Calculated properties

Formula; Space group; Case; Theory; Remark; Result
cubic yttria; Ia-3, cubic; Ca-Si pair (CaY–SiY), charge state 0, at the Y site coordinated by 6 O at 2.25–2.33 Å; r2SCAN meta-GGA; -; "Bader charge of Y (one atom 4.8 Å from the defect's centre) 2.21 e; Bader charge of Y (one atom 5.9 Å from the defect's centre) 2.19 e"
hydroxylated β-Ga₂O₃(010) (5.8 terminal OH/nm², 5.8 bridging OH/nm²); -; "Hf atom (in C11H25HfN3; bonded to 3 N and 5 C, and to O of the surface) of reacted HfCp(NMe2)3 (turned into C11H25HfN3 (with H2 from the slab, on O)), areal coverage of 0.73 per square nanometer"; PBEsol ΔSCF on r²SCAN+rVV10 geometries; "not checked against measurements; other products may be lower; less sure for a transition metal in a compound"; core-level Hf 4f7/2 binding-energy shift (relative to Hf bonded to 3 N and 5 C in gaseous HfCp(NMe2)3) 0.64 eV
amorphous oxide with a metal composition of In:Ga:Zn = 1:1:2; -; "Zn atom (bonded to 4 O; 3.82 Å from the defect) at an O vacancy with one H 2.4 Å away (charge -1; as H on metal; the missing O was bonded to 1 In, 1 Ga and 2 Zn; the metals nearest to the vacant site are Zn at 1.5 Å, Zn at 1.6 Å, In at 2.0 Å, Ga at 3.0 Å and Ga at 3.6 Å)"; r2SCAN meta-GGA; "such values missed their lab check; a learned potential made the glass; it may ionize in a larger cell; metals trap two of the electrons, and in HSE06 such forms are almost never as stable as charge +1; includes a lasting rearrangement of the glass"; "quadrupole coupling C_Q of ⁶⁷Zn -19.4 MHz; field-gradient asymmetry η 0.26"
OH/H-terminated Ge(100)-(2×1) (one of each per dimer, all OH on the same side of the dimer row); -; band of the Ge-O stretch of OH bonded to Ge (2 modes per cell) at the reacting site after the step O-H* + HfCl4 → O-HfCl3* + HCl, A_cell = 1.3 nm²; r²SCAN+rVV10; the product may have lower forms; "mean length of the stretching bonds 1.811 Å; Cartesian force constant between the bond's two atoms (along the bond) 20.1 eV/Å²"